crystal; system; method; remark; result
a 4-atom Cu cluster on α-cristobalite SiO2(101) with 4.9 single silanols per nm²; lowest form found, unreacted with the surface; HSE06+D3(BJ)//r2SCAN+rVV10; "the same calculation in r2SCAN+rVV10 missed its lab check; the flat form isn't level"; "binding energy per atom against isolated adatoms (positive if bound) 1.30 eV; binding energy per atom against free atoms (positive if bound) 1.72 eV; energy to split into adsorbed clusters of 2 and 2 atoms 0.75 eV"
a-Si3N4 with 4.3 NH2/nm² and 4.3 NH/nm²; W(CO)6 adsorbed, 1.16 nm² cell; rev-vdW-DF2//r2SCAN+rVV10; "not checked against measurements; one patch of a glass that a learned potential made; the slab has a lower form"; molecular adsorption energy (negative if bound) -0.47 eV